Computed values

Within HSE06, an N dangling bond plus added H (two Si back-bonds) near the Si3N4/GaN polar-face interfaces (2.5 Å into the amorphous Si3N4 from interface 2, the N face, (000-1), of GaN against Si3N4) (remark: one site in one model; a lower structure may be missing; not checked against measurements) is found to have a hydrogen binding energy relative to the interstitial 1.8 Å inside amorphous Si3N4, with the Fermi level at the middle of the GaN band gap (positive if bound) of -0.32 eV and a H dissociation energy to an interstitial site 1.8 Å into a-Si3N4, E_F at the GaN CBM (positive if bound) of 0.32 eV.